Simulation summary

Q: What does r2SCAN give for amorphous SiOCN with 11% H and one added Mg atom (net charge +1, mean of per-cell minimum-energy sites) (remark: this method missed its lab check; the glass is a bond-switching model; charge or spin leaves the guest in some cells)?
A: The separation of the magnesium atom from its closest neighbor is 2.09 Å.

Task: estimate the r2SCAN result for Mg on Al's site at the As core of the 90° Shockley partial in AlAs (F-43m) (Burgers vector 1/6⟨112⟩, line along ⟨110⟩, glide plane (111), core structure: glide set, with the double-period reconstruction, one defect per 16.1 Å of line).
Answer: Mg nearest-neighbour distance at the dislocation core (q = -1) 2.56 Å, net atomic charge of Mg at the dislocation core from Löwdin population analysis, charge state -1 1.44 e, core-centre distance of the minimum-energy site, charge -1 0.8 Å and percentage excess in Voronoi volume, in the pristine core, at its preferred site in charge state -1 2.6 %

Task: estimate the r2SCAN result for Mg_Si at an a-type edge threading dislocation in silicon carbide (P63mc, No. 186) (4H crystal, dislocation running along [0001], b = 1/3⟨11-20⟩, plane of glide (1-100), energetically preferred core of those found, line coverage of one defect per 10.1 Å).
Answer: d_min(Mg–X) in bulk, X = any neighboring atom, charge state -2 2.09 Å and Löwdin charge of Mg in the bulk, charge state -2 1.58 e